When H2/Cu(111), clean surface (intact molecule, surface coverage 1.14 nm^-2) is calculated with r2SCAN+rVV10 (remark: at best metastable, as a reacted form is lower in r2SCAN+rVV10), the net Bader charge on the adsorbate is -0.02 e and the work function change on adsorption is -0.06 eV.
When Ni(CH3N(CH3)CH2CHN(CH3)CH3)Cl2 adsorbed on Al/Ni-terminated NiAl(110) is calculated with rev-vdW-DF2 (remark: some starts fell apart, so it may be short-lived), the net Bader charge on the adsorbate is -2.14 e, the work function change on adsorption (one adsorbate per 1.64 nm²) is -0.85 eV and the highest harmonic wavenumber of the adsorbate is 3048 cm-1.
We ran rev-vdW-DF2 on CCHCHCCCHCC(ads) on Ir(211) and found that its net Bader charge on the adsorbate is -1.04 e, its work function change on adsorption (one adsorbate per 1.09 nm²) is -0.73 eV and its highest harmonic wavenumber of the adsorbate is 3087 cm-1.
When AlBrCl3 adsorbed on Al-terminated Al3Ta(110) is calculated with rev-vdW-DF2, the net Bader charge on the adsorbate is -1.86 e, the work function change on adsorption (one adsorbate per 1.4 nm²) is 0.57 eV and the highest harmonic wavenumber of the adsorbate is 301 cm-1.
We ran rev-vdW-DF2 on SiBr2N(CH3)2 adsorbed on the Si-terminated C54 TiSi2(111) surface and found that its net Bader charge on the adsorbate is -0.63 e, its work function change on adsorption (one adsorbate per 1.36 nm²) is -0.15 eV and its highest harmonic wavenumber of the adsorbate is 3040 cm-1.
When Si* on Rh(211) is calculated with rev-vdW-DF2, the net Bader charge on the adsorbate is 0.66 e, the work function change on adsorption (one adsorbate per 1.07 nm²) is 0.02 eV and the highest harmonic wavenumber of the adsorbate is 296 cm-1.
We ran r2SCAN+rVV10 on O3 adsorbed on Ru(0001), with a quarter layer of O in hcp hollows (2×2) (coverage 0.99 per nm², intact) (remark: a lower site may have been missed; at best metastable, as a reacted form is lower in r2SCAN+rVV10) and found that its net Bader charge on the adsorbate is -0.92 e and its work function change on adsorption is 0.34 eV.
We ran r2SCAN+rVV10 on HCl adsorbed on fluorinated bixbyite In2O3(111), with 10.1 F per nm² (coverage 0.56 per nm², intact) (remark: one of several forms of this termination; at best metastable, as a reacted form is lower in r2SCAN+rVV10) and found that its net Bader charge on the adsorbate is 0.04 e and its vacuum level shift on adsorption is -0.10 eV.
When SiH2Cl2 adsorbed on a freestanding MoS2 monolayer with one S vacancy per 16 top-layer S sites (intact molecule, surface coverage 0.72 nm^-2) is calculated with r2SCAN+rVV10, the net Bader charge on the adsorbate is -0.01 e and the vacuum level shift on adsorption is -0.17 eV.
When HfCl4 on fluorinated β-phase Ga2O3(010) with terminal and bridging F densities of 2.9 and 8.7 nm⁻² (intact molecule, surface coverage 0.73 nm^-2) is calculated with r2SCAN+rVV10 (remark: the surface is metastable, as it has a lower form; at best metastable, as a reacted form is lower in r2SCAN+rVV10; a bond of the surface opens), the net Bader charge on the adsorbate is 0.38 e and the vacuum level shift on adsorption is 0.15 eV.
We ran r2SCAN+rVV10 on Ti(OiPr)4 adsorbed on hydroxylated bixbyite Y2O3(111), with 3.1 bridging OH per nm² (intact molecule, surface coverage 0.52 nm^-2) and found that its net Bader charge on the adsorbate is -0.30 e and its vacuum level shift on adsorption is -0.23 eV.
When NH2 adsorbed on bare Mo(110) (coverage 0.89 per nm², intact) is calculated with r2SCAN+rVV10, the net Bader charge on the adsorbate is -0.53 e, the work function change on adsorption is -0.33 eV and the magnitude of the adsorbate's Hirshfeld spin moment is 0.00 μB.
We ran rev-vdW-DF2 on CHCC adsorbed on IrAl(110) exposing both Al and Ir atoms and found that its net Bader charge on the adsorbate is -1.36 e, its work function change on adsorption (one adsorbate per 1.02 nm²) is -0.16 eV and its highest harmonic wavenumber of the adsorbate is 3056 cm-1.
We ran rev-vdW-DF2 on SiBrCH3 adsorbed on the Si-terminated HfSi(210) surface (b < c < a) (remark: some starts fell apart, so it may be short-lived) and found that its net Bader charge on the adsorbate is -0.47 e, its work function change on adsorption (one adsorbate per 1.07 nm²) is -0.14 eV and its highest harmonic wavenumber of the adsorbate is 3038 cm-1.
When AlEt3 adsorbed on hydroxylated monoclinic HfO2(-111), with 2.3 terminal OH and 2.3 bridging OH per nm² (coverage 0.76 per nm², intact) is calculated with r2SCAN+rVV10 (remark: a bond of the surface opens), the net Bader charge on the adsorbate is 0.12 e and the vacuum level shift on adsorption is 0.08 eV.
We ran r2SCAN+rVV10 on W(CO)6 adsorbed on Si0.5Ge0.5(100)-(2×1), with one H on each dimer atom (coverage 0.82 per nm², intact) (remark: one random arrangement of the alloy) and found that its net Bader charge on the adsorbate is -0.05 e and its vacuum level shift on adsorption is 0.00 eV.
When Ta(NH2)Cp adsorbed on N-terminated ε-TaN(10-11) is calculated with rev-vdW-DF2, the net Bader charge on the adsorbate is 0.12 e, the work function change on adsorption (one adsorbate per 1.12 nm²) is -0.72 eV and the highest harmonic wavenumber of the adsorbate is 3392 cm-1.
We ran rev-vdW-DF2 on H adsorbed on the Si-terminated (112) surface of tetragonal MoSi2 with 16.9 preadsorbed F atoms per nm² (surface cell area 1.24 nm²) (remark: the surface itself rearranges; may include a further rebuilding of the surface) and found that its net Bader charge on the adsorbate is -0.41 e, its work function change on adsorption is 0.14 eV and its highest harmonic wavenumber of the adsorbate is 1790 cm-1.
We ran r2SCAN+rVV10 on RuCpEt(CO)2 adsorbed on hydroxylated α-Al2O3(0001), with 15.3 bridging OH per nm² (intact molecule, surface coverage 0.73 nm^-2) and found that its net Bader charge on the adsorbate is 0.00 e and its vacuum level shift on adsorption is -0.20 eV.
When TiCl4 adsorbed on bare Ge(111), with adatoms and rest atoms (2×2) (intact molecule, surface coverage 0.60 nm^-2) is calculated with r2SCAN+rVV10 (remark: at best metastable, as a reacted form is lower in r2SCAN+rVV10), the net Bader charge on the adsorbate is -0.30 e and the vacuum level shift on adsorption is 0.71 eV.
We ran r2SCAN+rVV10 on HfBr4/W(110), clean surface (intact molecule, surface coverage 0.88 nm^-2) (remark: at best metastable, as a reacted form is lower in r2SCAN+rVV10) and found that its net Bader charge on the adsorbate is -0.75 e and its work function change on adsorption is -0.54 eV.
When (CH3)3CNH surface species on an WSi2(112) slab (tetragonal, Si-terminated) is calculated with rev-vdW-DF2, the net Bader charge on the adsorbate is -0.74 e, the work function change on adsorption (one adsorbate per 1.24 nm²) is -0.43 eV and the highest harmonic wavenumber of the adsorbate is 3430 cm-1.
We ran rev-vdW-DF2 on Si2 on δ-Ni2Si(100), Ni-terminated, in the b < a < c axis setting and found that its net Bader charge on the adsorbate is 0.43 e, its work function change on adsorption (one adsorbate per 1.05 nm²) is 0.07 eV and its highest harmonic wavenumber of the adsorbate is 316 cm-1.
When GeCl4 adsorbed on bare anatase TiO2(101) (coverage 0.86 per nm², intact) is calculated with r2SCAN+rVV10 (remark: at best metastable, as a reacted form is lower in r2SCAN+rVV10), the net Bader charge on the adsorbate is 0.04 e and the vacuum level shift on adsorption is -0.39 eV.
We ran rev-vdW-DF2 on H2O adsorbed on Si-terminated CoSi2(111) precovered with 10.8 O per nm² (1.12 nm² cell) (remark: the surface itself rearranges; the layer rearranges into a lower form than its reference; the layer has a lower arrangement that the search missed; may include a further rebuilding of the surface) and found that its net Bader charge on the adsorbate is 0.04 e, its work function change on adsorption is -1.49 eV and its highest harmonic wavenumber of the adsorbate is 3640 cm-1.
We ran r2SCAN+rVV10 on O/m-WO3(001) (bare surface) (coverage of 0.92 nm⁻²) and found that its net Bader charge on the adsorbate is -0.44 e, its vacuum level shift on adsorption is 0.05 eV and its magnitude of the adsorbate's Hirshfeld spin moment is 0.00 μB.
We ran r2SCAN+rVV10 on SiI4 on the (0001) face of low-quartz SiO2 bearing 9.7 geminal silanol groups per nm² (intact molecule, surface coverage 0.70 nm^-2) and found that its net Bader charge on the adsorbate is 0.06 e and its vacuum level shift on adsorption is -0.06 eV.
We ran r2SCAN+rVV10 on atomic H adsorbed on GaAs(110), with one OH on each top Ga and one H on each top As (coverage of 0.74 nm⁻²) (remark: the surface is metastable, as it has a lower form; at best metastable, as a reacted form is lower in r2SCAN+rVV10; a bond of the surface opens) and found that its net Bader charge on the adsorbate is -0.18 e, its vacuum level shift on adsorption is 0.01 eV and its magnitude of the adsorbate's Hirshfeld spin moment is 0.01 μB.
We ran rev-vdW-DF2 on Mo((CH3)3CN)(N(CH3)2) adsorbed on Si-terminated Mo3Si(110) and found that its net Bader charge on the adsorbate is -0.96 e, its work function change on adsorption (one adsorbate per 1.35 nm²) is -0.94 eV and its highest harmonic wavenumber of the adsorbate is 3010 cm-1.
We ran r2SCAN+rVV10 on NEt3 adsorbed on bare RuO2(110) (coverage 0.85 per nm², intact) (remark: the slab's magnetism is unchecked; the slab's magnetism is probably much exaggerated) and found that its net Bader charge on the adsorbate is 0.26 e, its work function change on adsorption is -1.10 eV and its magnitude of the adsorbate's Hirshfeld spin moment is 0.00 μB.
When SiCl2F adsorbed on Si-terminated PtSi(011) (axes b < a < c) is calculated with rev-vdW-DF2, the net Bader charge on the adsorbate is -0.19 e, the work function change on adsorption (one adsorbate per 1.58 nm²) is 0.21 eV and the highest harmonic wavenumber of the adsorbate is 849 cm-1.
When CH3CHCHC adsorbed on RhAl(110) exposing both Al and Rh atoms is calculated with rev-vdW-DF2, the net Bader charge on the adsorbate is -0.87 e, the work function change on adsorption (one adsorbate per 1.01 nm²) is -0.60 eV and the highest harmonic wavenumber of the adsorbate is 3017 cm-1.